| Compound | System | Functional | Remark | Gibbs free energy of reaction at 25 °C [kJ mol⁻¹] |
|---|---|---|---|---|
| the aqueous reaction H3PO4 + [B(OH)3(OSiH3)]⁻ → [P(O)(OH)2(OB(OH)3)]⁻ + SiH3(OH) | undissociated molecules at 1 mol/L in pure water, no explicit solvent | PBE0-D3(BJ)/SMD//B3LYP-D4 | checked against only a few measurements | -45.6 |